First-principles data

BeP2 in P41212, Mg substituting for Be, 1 in 16 by DD-RSH-CAM → calculated largest spacing between adjacent energy levels near the Fermi level 1.860 eV, calculated ε(lowest unoccupied) − ε(highest occupied) 1.860 eV
ZrNiInSe3 in Cmcm, Co substituting for Ni, 1 in 6 by r²SCAN (remark: doubtful: the cells may differ in a second way, such as a distortion that only some of them made, so their differences needn't come from the stated change) → density of electronic states g(E) within roughly 0.4 eV on either side of the Fermi level 0.349 states/eV per atom